First-principles data

Ni2SiGe (space group Pmc21)
functional: MACE-MPA-0 (machine-learned potential)
volume: 13 Å³/atom

NiPdGe (space group P4/nmm), (001) face, thickness t = 12.6 Å
functional: DFT-PBEsol
remark: doubtful: it includes the strain energy of another functional's geometry
surface energy: 1.3 J/m2

TiSiCSn (space group P3m1)
functional: DFT-PBEsol
calculated band gap: 0.0 eV

ZnCdMgO3 (space group Cm), (010) face, thickness t = 6.6 Å
functional: HSE06@PBE
calculated smallest direct gap: 3.104 eV

LiH (space group Fm-3m)
functional: DFT (r2SCAN)
hole mass (harmonic mean over directions): 0.473 m_e
highest zone-centre vibration of the computed cell: 1075 cm⁻¹

alpha-quartz SiO2 (space group P3221), (0001) surface, 9.1 Å film
functional: r²SCAN0+D4
calculated band gap: 6.6 eV
expt.: bulk SiO2 (quartz, P3121): band gap 9.0 eV (approximate)

wurtzite AlAs (space group P63mc), (10-10) face, thickness t = 17.4 Å
functional: DFT-PBEsol
surface energy: 0.7 J/m2

NbZrHfN3 (space group P3m1)
functional: DFT (LDA)
remark: doubtful: it includes the strain energy of another functional's geometry
energy of formation: -2.2 eV/atom

W5S6Se4 (space group Cm)
functional: PBE+D3(BJ)
mean spacing of the layers: 6.230 Å

ZrSSe (space group P3m1), freestanding sheet, 2-layer stack
functional: r²SCAN+D3(BJ)
remark: doubtful
ionization energy: 6.1 eV

Si3C2Ge (space group P21), bismuth dopant on a germanium site, 1/4 substitution
functional: r²SCAN+SOC
remark: doubtful: it includes the strain energy of another functional's geometry
substitution energy: 2.5 eV

KCsH2F4 (space group I422), (100) face, thickness t = 11.9 Å
functional: PBE+D3(BJ)
remark: doubtful: the cells may differ in a second way, such as a distortion that only some of them made, so their differences needn't come from the stated change
ionization energy: 7.5 eV